Calculated properties

[HSE06+D3] I2 Lu1 O2 Y1 (Pmma): theoretical VBM–CBM gap = 4.31 eV